DFT results

formula & functional & remark & Ti–Cl distance in the transition state, breaking bond [Å] & d$_{TS}$(Cl-Al), forming bond [Å] & absolute value of the transition-state imaginary frequency, frozen slab [cm⁻¹] & total net Bader charge of the adsorbed species in the TS geometry [e] & ΔZPE‡ (forward) [eV] \\
\hline
reaction Ti(CH3)Cl3* + AlCl3* → Ti(CH3)Cl2* + AlCl4* on the Al-terminated Al3Ti(110) surface & rev-vdW-DF2 & further bonds break past the saddle & 3.43 & 2.36 & 62 & -3.05 & -0.02 \\